When Zr2CoNiBi2 (space group P-4m2) is calculated with vdW-DF3-opt2 (remark: doubtful), the energy of mixing from ZrNiBi and ZrCoBi in the F-43m structure is -0.680 meV/atom.